Q: What does SCAN give for NbAu7 (space group Fm-3m) (remark: doubtful: it includes the strain energy of another functional's geometry)?
A: The formation enthalpy is 0.12 eV atom⁻¹.

Q: What does optPBE-vdW give for Li5MnPt6 (space group Immm) (non-spin-polarized) (remark: doubtful: it includes the strain energy of another functional's geometry)?
A: The energy difference ΔE with respect to the ferromagnetically initialised state is 1095 meV per Mn atom.